Pt2GaSe2 (P63/mmc) | rev-vdW-DF2 | density 10.79 g/cm³ | energy above competing phases 118 meV/atom | states at Fermi level 0.47 per eV per atom
Cr2AlB2 MAB phase, (010) surface plane | r2SCAN meta-GGA | surface energy 2.37 J/m²
Li2HfMoO6 (R3, rhombohedral) | r2SCANh | calculated least direct gap 3.88 eV | density 6.06 g/cm³ | energy above competing phases 99 meV/atom
Ba2ZrNbO6 (Fm-3m, cubic) | r2SCAN, from the Fermi surface | mean plasma frequency 3.42 eV
IrB (P-6m2, hexagonal) | r2SCAN meta-GGA | ratio of the second-greatest to the greatest of the three principal plasma energies 1 | share of sunlight that a flat surface absorbs 44 % | transmittance of daylight through a film 10 nm thick 30 % | plasmonic quality −ε1/ε2 at 633 nm 0.00 | reflectance at 633 nm 53 % | contrast of the reflectance between polarisations at 633 nm 25 points
Sc2PdSi3 (P21/m, monoclinic) | a learned potential, on a structure that the potential relaxed and DFT didn't | volume by a learned potential, on a structure that it relaxed and DFT didn't 15.93 Å³ per atom | formation energy by a learned potential, on a structure that it relaxed and DFT didn't -0.739 eV per atom | energy above rivals by a learned potential, on a structure that it relaxed and DFT didn't 70 meV per atom
Na2CuAsSe2S2 (C2, monoclinic) | r2SCAN meta-GGA | bulk modulus 29 GPa
ZrI2 (P63/mmc, hexagonal), temperature: 600, bands: hse06, carriers: holes, doping: 19 | AMSET without the carriers' screening of phonons (r2SCAN's bands fitted to HSE06's, with spin-orbit coupling) | share of polar phonons in the pure crystal's scattering of holes at 600 K 72 % | rate at which polar phonons scatter holes in the pure crystal at 600 K 1.1 per ps | Seebeck coefficient with 10¹⁹ holes per cm³ at 600 K by AMSET 407 μV/K